According to r²SCAN+rVV10, a (110) superlattice of perovskite SrTiO3 and SrZrO3 (3 and 1 cation planes in turn, stress-free, space group P21) (remark: not checked against measurements) has a maximum deviation of oxygen from its ideal crystallographic position of 0.43 Å.